Calculated properties

We ran r2SCAN meta-GGA on CsCl-type YMg and found that its unscreened plasma frequency ωp from the r²SCAN functional is 4.18 eV, its electrical resistivity of a square nanowire 8 nm wide at 300 K (r2SCAN) is 46.1 uOhm cm, its phonon contribution to the resistivity at 77 K (Ziman formula, r2SCAN meta-GGA) is 5.27 uOhm cm, its r2SCAN phonon-limited TCR at 300 K is 0.358 % per K, its Drude mean free time of electrons at 300 K from the r2SCAN functional is 9.1 fs and its r2SCAN electrical resistivity anisotropy ratio (max/min) is 1.
We ran r²SCAN+rVV10 on TlF in Pbcm and found that its lowest optical phonon frequency at Γ is 41 cm^-1, its highest Γ-point phonon frequency including LO–TO splitting is 343 cm^-1 and its smallest eigenvalue of the total (electronic + ionic) static dielectric tensor is 10.35.
We ran r²SCAN+rVV10 on PbZrCl₂ in P-3m1 and found that its ρ_calc is 6.25 g cm⁻³, its cohesive energy (E_coh) is 4.39 eV per atom and its DOS at the Fermi level is 0.205 per eV per atom.
When YBiCu₂S₄ in P3m1 is calculated with Slack's formula on PBEsol's elastic constants, the Slack-model lattice thermal conductivity κL at 300 K is 3.1 W/(m K).
When AuAlGeTe3 in R3m is calculated with r²SCAN+rVV10, the ρ_calc is 6.53 g cm⁻³, the ΔE vs. competing phases is 158 meV per atom and the cohesive energy (E_coh) is 3.29 eV per atom.
We ran HSE06, on the structure from r²SCAN on Cs2BiReO6 in R3 and found that its HSE06 electronic dielectric constant is 3.21.
When GeSi5P4 in Imm2 is calculated with r2SCAN meta-GGA, the averaged effective mass of the heavier carrier type (electron or hole) is 0.33 m₀.
We ran an independent-particle absorption spectrum (r²SCAN+rVV10, shifted to HSE06's gap) on LuScW2N6 in Pc (gap: HSE06, wavelength: 800, thickness: 500) and found that its theoretical blueshift of the optical absorption onset from the electronic band gap is 0.09 eV, its 800 nm refractive index is 3.63 and its optical anisotropy Δn (800 nm) is 0.200.